compound  symmetry  theory  result
HfZr$_{2}$Ni$_{2}$Pd$_{2}$As$_{4}$  Pm  r2SCAN  mean Bader basin volume (Hf) 13.6 Å³; mean Bader basin volume (Zr) 13.9 Å³; mean Bader basin volume (Ni) 12.8 Å³; mean Bader basin volume (Pd) 18.6 Å³; mean Bader basin volume (As) 21.0 Å³
WCoRuIr  Pmmm  r2SCAN  mean Bader basin volume (W) 12.8 Å³; mean Bader basin volume (Co) 10.4 Å³; mean Bader basin volume (Ru) 14.1 Å³; mean Bader basin volume (Ir) 16.5 Å³
AgAl  P4/nmm  r2SCAN  mean Bader basin volume (Ag) 21.0 Å³; mean Bader basin volume (Al) 12.0 Å³
Li2PbO3  C2/c  r2SCAN  mean Bader basin volume (Li) 3.3 Å³; mean Bader basin volume (Pb) 13.3 Å³; mean Bader basin volume (O) 15.0 Å³
RhCu$_{2}$Zn$_{4}$  Cmmm  r2SCAN  mean Bader basin volume (Rh) 17.7 Å³; mean Bader basin volume (Cu) 12.9 Å³; mean Bader basin volume (Zn) 13.6 Å³
MnFeCoSi  F-43m  r2SCAN  mean Bader basin volume (Mn) 9.4 Å³; mean Bader basin volume (Fe) 11.0 Å³; mean Bader basin volume (Co) 11.0 Å³; mean Bader basin volume (Si) 11.6 Å³
MoNi$_{2}$Rh  Pnma  r2SCAN  mean Bader basin volume (Mo) 12.7 Å³; mean Bader basin volume (Ni) 11.0 Å³; mean Bader basin volume (Rh) 15.1 Å³
Tl$_{2}$ZnGeTe$_{4}$  I-42m  r2SCAN+rVV10  mean Bader basin volume (Tl) 28.4 Å³; mean Bader basin volume (Zn) 16.3 Å³; mean Bader basin volume (Ge) 19.3 Å³; mean Bader basin volume (Te) 37.8 Å³
Hf$_{2}$ZrPd$_{3}$  P4/mmm  r2SCAN  mean Bader basin volume (Hf) 13.7 Å³; mean Bader basin volume (Zr) 16.4 Å³; mean Bader basin volume (Pd) 22.3 Å³
KCoO$_{2}$  P4/nmm  r2SCAN+U  mean Bader basin volume (K) 18.6 Å³; mean Bader basin volume (Co) 9.0 Å³; mean Bader basin volume (O) 14.8 Å³
stibivanite-2O (VSb$_{2}$O$_{5}$)  -  r2SCAN+U  mean Bader basin volume (V) 7.9 Å³; mean Bader basin volume (Sb) 20.4 Å³; mean Bader basin volume (O) 14.4 Å³
Cs2PaSe3  C2/m  r2SCAN+rVV10  mean Bader basin volume (Cs) 38.8 Å³; mean Bader basin volume (Pa) 22.5 Å³; mean Bader basin volume (Se) 39.6 Å³
Sr$_{5}$Sb$_{4}$  Cmce  r2SCAN+rVV10  mean Bader basin volume (Sr) 21.7 Å³; mean Bader basin volume (Sb) 52.1 Å³
Bi$_{2}$MnF$_{11}$  C2/c  r2SCAN+U  mean Bader basin volume (Bi) 15.4 Å³; mean Bader basin volume (Mn) 6.2 Å³; mean Bader basin volume (F) 14.8 Å³
Nb$_{12}$AuAl$_{3}$  Pmmm  r2SCAN  mean Bader basin volume (Nb) 17.6 Å³; mean Bader basin volume (Au) 22.6 Å³; mean Bader basin volume (Al) 15.4 Å³
Y$_{2}$At$_{3}$  C2/m  r2SCAN+rVV10  mean Bader basin volume (Y) 24.4 Å³; mean Bader basin volume (At) 52.3 Å³